Computed values

r2SCAN meta-GGA run on InCuAg2Se4 (space group I-42m, #121) finished: highest NQR line (In) = 31.8 MHz, field gradient Vzz (Se) = -13.9 ×10²¹ V/m², field gradient's asymmetry (Se) = 0.76
r2SCAN meta-GGA run on Ra2TlSbO6 (space group Fm-3m, #225) finished: highest NQR line (O) = 2.42 MHz
r2SCAN+U run on Ga2Cu3CaSb2O12 (space group Pn-3, #201) finished: highest NQR line (Sb) = 5.05 MHz, field gradient Vzz (O) = -8.69 ×10²¹ V/m², field gradient's asymmetry (O) = 0.88, quadrupole coupling size (O) = 5.38 MHz, highest NQR line (O) = 1.45 MHz
r2SCAN+rVV10 run on Cd2BaSb2 (space group P-3m1, #164) finished: highest NQR line (Sb) = 18.4 MHz
r2SCAN meta-GGA run on Na2LiAlH6 (space group Fm-3m) finished: highest NQR line (H) = 0.039 MHz
r2SCAN meta-GGA run on LaBa2AsO6 (space group Fm-3m, #225) finished: highest NQR line (O) = 1.57 MHz
r2SCAN+rVV10 run on InNaFr2Cl6 (space group Fm-3m, #225) finished: highest NQR line (Cl) = 11.7 MHz
r2SCAN+rVV10 run on CdCaCs2Cl6 (space group Fm-3m, #225) finished: highest NQR line (Cl) = 7.57 MHz
r2SCAN meta-GGA run on Tl4SrZn3F12 (space group Im-3m) finished: highest NQR line (Zn) = 4.92 MHz
r2SCAN+rVV10 run on Fr2YCuCl6 (space group Fm-3m) finished: highest NQR line (Cl) = 6.76 MHz
r2SCAN meta-GGA run on AlGaCuLa (space group R3m, #160) finished: highest NQR line (Al) = 0.142 MHz
r2SCAN+U+rVV10 run on MnCaCs2Cl6 (space group Fm-3m, #225) finished: highest NQR line (Cl) = 6.56 MHz
r2SCAN meta-GGA run on TaMgSr2O6 (space group Fm-3m, #225) finished: highest NQR line (O) = 0.622 MHz
r2SCAN meta-GGA run on Al4NiCa2Ge2 (space group I4/mmm, #139) finished: highest NQR line (Ge) = 0.519 MHz
r2SCAN+rVV10 run on Fr2LiCmBr6 (space group Fm-3m, #225) finished: highest NQR line (Br) = 34.3 MHz
r2SCAN+U run on Sr2MnAlO6 (space group Fm-3m) finished: highest NQR line (O) = 1.08 MHz